| crystal | space group | system | theory | remark | result |
|---|---|---|---|---|---|
| TiN (titanium(III) nitride) | Fm-3m | Ti-site Sc at the energy barrier top for 1/2[1-10] shear on (110) | PBEsol on r²SCAN geometries | not checked against measurements | segregation energy (on the site nearest the fault plane, negative if bound) 0.176 eV; segregation energy (on the lowest site near the fault, negative if bound) 0.038 eV |
| fcc Al(111) surface with one F adatom per surface cell | - | surface cell area 111 Å² | DFT-r2SCAN | - | mean Al-F bond length between added atoms and the substrate 1.68 Å |
| SiGe:N (F-43m, N_N = 8.7×10²⁰ cm⁻³, 3.7% of Ge sites) | - | ordered alloy, neutral dopants in a periodic supercell, undoped r2SCAN lattice parameters, 3m site symmetry | DFT-r2SCAN | not checked against measurements; another form is close in energy, and other methods may prefer it | mean linear lattice strain if the cell were freed -0.528 %; linear lattice strain per dopant density -6.08 Å³; computed change in the band gap from the dopants' lattice strain alone -0.024 eV |
| GaF3(01-12) (5-fold-coordinated site) | - | ligand transfer F* + AlCl(CH3)2 → CH3* + AlFCl(CH3), which hands CH3 to a top Ga atom (originally bonded to 5 F), 2.01 nm² slab cell | r²SCAN+rVV10 | - | zero-point correction to the activation barrier (from the adsorbed state) -0.01 eV; zero-point correction to the transition-state energy (relative to the separated reactants) 0.05 eV; zero-point correction to the adsorption energy before reaction 0.06 eV; zero-point correction to the reaction energy (from the separated reactants to the separated products) 0.03 eV |
| α-cristobalite SiO2(101) with 4.9 single silanols per nm² | - | etch step (*O)3SiF + PF3(g) → (*O)2SiF2 + *OPF2 (PF3 breaking the Si-O back bond), 1.63 nm² cell | transition-state theory on r²SCAN+rVV10 | this method missed its lab check on barriers | log10 of the rate of crossing the barrier in s⁻¹ (from the gas at 1 Torr, per free site, 25 °C) -29.0; log10 of the rate of crossing the barrier in s⁻¹ (from the gas at 1 Torr, per free site, 250 °C) -16.1; log10 of the rate of crossing the barrier in s⁻¹ (from the gas at 1 Torr, per free site, 600 °C) -9.0; log10 of the rate constant of crossing the barrier in s⁻¹ (from the adsorbed state, 25 °C) -22.8; log10 of the rate constant of crossing the barrier in s⁻¹ (from the adsorbed state, 250 °C) -8.1; log10 of the rate constant of crossing the barrier in s⁻¹ (from the adsorbed state, 600 °C) -0.3 |
| YF3(s) | Pnma | etch reaction YF3(s) + C2H6(g) → YF2(C2H5)(g) + HF(g) | ωB97M-V//r²SCAN+rVV10 | only r2SCAN+rVV10 has a lab check's verdict | overall reaction energy per atom removed 7.52 eV |
| electron-induced dipolar dissociation of gaseous CoCl(CO)3 into Cl⁻ and Co(CO)3⁺ | - | - | ωB97M-V//ωB97X-D3(BJ) | not checked against measurements; a ground state's spin is unsure | thermochemical threshold energy at 0 K 6.91 eV |
| zinc-blende InP | F-43m | O on P's site next to a vacancy of In, in its lowest form at each charge | DFT-HSE06 | - | transition level above the valence band top at a hydrostatic volume change of -1.5% (-1/-2) 0.644 eV; transition level above the valence band top at a hydrostatic volume change of +1.5% (-1/-2) 0.713 eV; transition level above the valence band top at -2% biaxial strain in the (001) plane in the most favourable orientation (-1/-2) 0.600 eV; transition level above the valence band top at +2% biaxial strain in the (001) plane in the most favourable orientation (-1/-2) 0.623 eV; transition level above the valence band top at -1% strain under uniaxial stress along [110] in the most favourable orientation (-1/-2) 0.637 eV; transition level above the valence band top at +1% strain under uniaxial stress along [110] in the most favourable orientation (-1/-2) 0.664 eV |
| non-crystalline TiSi2O6 | - | reaction Ti-O + H2O → Ti-OH + H-O of one molecule with one Ti-O bond, min. found across such bonds | r²SCAN+rVV10 | this method missed its lab check on reaction energies; a learned potential made the glass; the search is unsure in glasses with a metal | reaction energy (from the free gas and the empty glass, negative if favourable) -1.66 eV |
| O_i in amorphous InGaZnO4 generated with a cooling rate of 3 K/ps | - | at a site where it rests at charge 0 as a peroxide ion, with O bonded to Ga at 1.98 Å, In at 2.39 Å, In at 2.48 Å, and O bonded to Zn at 2.09 Å, Zn at 2.12 Å, Ga at 2.13 Å, Fermi level at the conduction band minimum, against ½O2 | DFT-HSE06 | a learned potential made the glass; not checked against measurements, and a related check on crystals missed; one site in one model; includes a lasting rearrangement of the glass | formation energy (charge -2) -0.63 eV |
| a-In–Ga–Zn–O with cation ratio In:Ga:Zn = 4:2:3 | - | O atom (bonded to 1 In, 1 Ga and 2 Zn at 1.84 to 2.28 Å), undefected host, quenched structure no. 1 | DFT-r2SCAN | such values missed their lab check; a learned potential made the glass | quadrupole coupling C_Q of ¹⁷O 4.19 MHz; field-gradient asymmetry η 0.48 |
| orthorhombic Pca2₁ ZrO2 | - | (001) film, -1% biaxial strain, homogeneous switching via Pbcm with O crossing the cation planes | RPA@r²SCAN on r²SCAN+rVV10 geometries | not checked against measurements | switching barrier 146.4 meV per formula unit |
| adsorbed HBr on amorphous Al2O3 at an OH coverage of 7.2 groups per nm² | - | coverage 0.90 per nm², reacted: split into Br (unbound) and H (on O), 1 Br-H bond opened | rev-vdW-DF2//r²SCAN+rVV10 | not checked against measurements; one small patch, and a learned potential made the glass; the surface is metastable, as it has a lower form; other products may be lower | reactive adsorption energy from the gas (negative if exothermic) -1.20 eV |
| amorphous In2O3 (a-In2O3) | - | O atom (bonded to 3 In at 2.07 to 2.19 Å), undefected host, quenched structure no. 4 | DFT-r2SCAN | such values missed their lab check; a learned potential made the glass | quadrupole coupling C_Q of ¹⁷O 6.00 MHz; field-gradient asymmetry η 0.48 |
| adsorbed BCl3 on a bare β-Mo2N (001) surface | - | coverage 0.69 per nm², reacted: split into B (on Mo) and 3 × Cl (on Mo), 3 B-Cl bonds opened | rev-vdW-DF2 | the same calculation in r2SCAN+rVV10 missed its lab check; the surface is metastable, as it has a lower form; other products may be lower | reactive adsorption energy from the gas (negative if exothermic) -5.14 eV |
| pristine ruthenium (0001) substrate | - | Cl atom (bonded to Mo, and to 2 Ru of the surface; one of 2 alike) of intact adsorbed MoCl5, coverage = 0.99/nm2 | RPBE ΔSCF on r²SCAN+rVV10 geometries | not checked against measurements | core-level Cl 2p3/2 binding-energy shift (relative to Cl bonded to H in gaseous HCl, after adding the adsorbate-free surface's work function) -3.65 eV |